Computed values

Calculations on C₂₀H₂₈N₂O₁₀ (space group P-1) with r²SCAN+rVV10 yield an energy separation between the two highest valence bands of 0.01 eV. With r²SCAN+rVV10, we obtain for Tl3PrY2Se6 (space group C2/m) an energy separation between the two highest valence bands of 1.03 eV.